First-principles data

DFT (r2SCAN) run on H_i near the interfaces of the HfO2/SiO2/Si(001) stack, 2.8 Å into the amorphous SiO2 from interface 3, the second interface of SiO2 with HfO2, bonded to 1 O at charge +1, bonded to 1 Si at charge -1 (remark: one site in one model; shallow levels aren't counted; includes a wider rearrangement of the stack; its rebonding leaves an atom further out short of a bond) finished: preferred charge state for a Fermi level at the Si valence-band edge = 1 e, q at EF = E_CBM of Si = -1 e